crystal, space group, system, method, remark, E_form [eV]
tetragonal ordered Sn₀.₅Ge₂.₅N₄, I-4, "neutral point defect V(Ge) (site 2 of 2), 28-atom cell, from the pure elements", DFT (PBEsol), -, 7.69
tetragonal CrPdAu₂ intermetallic, P4/mmm, "neutral point defect Au(Cr), 32-atom cell, from the pure elements", SevenNet-0 (machine-learned potential), -, -0.32
Pb7S3Se4, C2/m, "neutral S-on-Se antisite (site 2 of 2), 42-atom cell, from the pure elements", PET-OMat-S (machine-learned potential), -, 0.05
rhombohedral magnesium aluminum selenide (Mg₃Al₂Se₆), R3, "neutral point defect V(Se) (site 1 of 4), 33-atom cell, from the pure elements", DFT (r2SCAN), -, 4.13
Mg4YPt2, P42/mnm, "neutral Mg-on-Y antisite, 28-atom cell, from the pure elements", MACE-MPA-0 (machine-learned potential), -, 1.12
CeAgAs2, P4/nmm, "neutral Ag-on-Ce antisite, 32-atom cell, from the pure elements", PET-OMat-S (machine-learned potential), -, 4.07
tetragonal Nb₇Au intermetallic, P4/mmm, "neutral point defect Bᵢ, 32-atom cell, Au-rich", hybrid DFT (HSE06), doubtful: it includes the strain energy of another functional's geometry, 0.37
monoclinic ordered Sn₀.₅Ge₀.₅Te, C2, "neutral point defect V(Ge) (site 2 of 3), 36-atom cell, from the pure elements", r²SCAN+SOC, doubtful: it includes the strain energy of another functional's geometry, -0.02
hexagonal barium copper arsenide (BaCuAs), P6₃/mmc, "neutral point defect V(Ba), 24-atom cell, from the pure elements", hybrid DFT (HSE06), doubtful: it includes the strain energy of another functional's geometry, 4.10
tetragonal mercury zinc sulfide (Hg₃Zn₄S₇), I-4m2, "neutral point defect V(Hg) (site 1 of 2), 28-atom cell, from the pure elements", DFT (PBEsol), doubtful, 2.75
Hf4SSe7, Pm, "neutral Hf interstitial, 24-atom cell, from the pure elements", r²SCAN+D3(BJ)-ATM, doubtful: it includes the strain energy of another functional's geometry, -0.92
Ga3P2As, Pmn21, "neutral P interstitial, 24-atom cell, from the pure elements", r²SCAN+rVV10, doubtful: it includes the strain energy of another functional's geometry, 3.61
ScZrCu10, Pmmm, "neutral Cu vacancy (site 4 of 5), 24-atom cell, from the pure elements", r²SCAN+SOC, doubtful: it includes the strain energy of another functional's geometry, 1.25
cubic molybdenum copper selenide (MoCu₃Se₄), P-43m, "neutral point defect Se(Mo), 32-atom cell, from the pure elements", hybrid DFT (HSE06), doubtful: it includes the strain energy of another functional's geometry, 2.46
Ti2CF2, P-3m1, "neutral C vacancy, 35-atom cell, from the pure elements", HSE06+D3(BJ), doubtful: it includes the strain energy of another functional's geometry, 3.75
trigonal barium copper phosphide (Ba₃Cu₄P₄), P-3m1, "neutral point defect V(P) (4-fold site), 33-atom cell, from the pure elements", SOGGA, doubtful: it includes the strain energy of another functional's geometry, 0.52
trigonal palladium aluminum germanide (PdAl₆Ge₂), P31m, "neutral point defect Hᵢ, 27-atom cell, from the pure elements", DFT (r2SCAN), -, 0.36
orthorhombic lead cadmium sulfide (Pb₄CdS₅), Immm, "neutral point defect Pb(S) (site 1 of 3), 30-atom cell, from the pure elements", SCAN, doubtful: it includes the strain energy of another functional's geometry, 3.30
monoclinic AgGaSe₂O₈, C2/m, "neutral point defect Ag(Ga), 48-atom cell, from the pure elements", r²SCAN+D3(BJ)-ATM, -, 5.73
tetragonal SrCa₂YPt intermetallic, P4/mmm, "neutral point defect V(Ca) (site 2 of 2), 30-atom cell, from the pure elements", DFT (PBEsol), doubtful: it relaxed to a cell whose proportions differ from the given one's by over 8%, 1.32
monoclinic B₄PAs₂Sb, Cm, "neutral point defect P(Sb), 48-atom cell, from the pure elements", hybrid DFT (HSE06), doubtful: it includes the strain energy of another functional's geometry, -1.56
hexagonal V₂Ir₃Pt₃ intermetallic, P-6m2, "neutral point defect Pt(V) (site 2 of 2), 24-atom cell, from the pure elements", DFT (PBEsol), -, 2.52
monoclinic Pt₇Ag₅ intermetallic, C2/m, "neutral point defect V(Pt) (next to 6 Ag and 6 Pt), 36-atom cell, Ag-rich", DFT (r2SCAN), -, 1.56
tetragonal Ca₂PtPd₃Al₄ intermetallic, P-4m2, "neutral point defect Ca(Al) (site 3 of 3), 40-atom cell, from the pure elements", DFT (r2SCAN), -, 1.40
hexagonal zirconium molybdenum nitride (ZrMo₂N₃), P6₃/mcm, "neutral point defect Mo(Zr), 36-atom cell, from the pure elements", DFT (r2SCAN), -, 1.72
orthorhombic Sn₂GeSiO₈, Imm2, "neutral point defect Oᵢ, 36-atom cell, from the pure elements", DFT (PBEsol), -, 2.02
Mg2Ga3AlO8, C2/m, "neutral Mg vacancy, 28-atom cell, from the pure elements", hybrid DFT (HSE06), doubtful: it includes the strain energy of another functional's geometry, 9.77
cubic cobalt nickel zinc germanide (CoNiZnGe), F-43m, "neutral point defect V(Zn), 32-atom cell, from the pure elements", PET-OMat-S (machine-learned potential), -, 0.61
monoclinic BaHBr₂, P2/m, "neutral point defect Oᵢ, 32-atom cell, from the pure elements", TPSS, doubtful: it includes the strain energy of another functional's geometry, -2.36
tetragonal Ga₄N₂AsSb, P-4m2, "neutral point defect Ga(Sb), 32-atom cell, from the pure elements", rMS-RPBEl, doubtful: it includes the strain energy of another functional's geometry, -0.56
tetragonal Pt₄Cu₃Sn intermetallic, I4/mmm, "neutral point defect V(Cu) (next to 4 Cu and 8 Pt), 32-atom cell, from the pure elements", DFT (r2SCAN), -, 1.31
trigonal Au₂CuSn₃ intermetallic, P312, "neutral point defect V(Cu), 36-atom cell, from the pure elements", r²SCAN+SOC, doubtful: it includes the strain energy of another functional's geometry, 0.22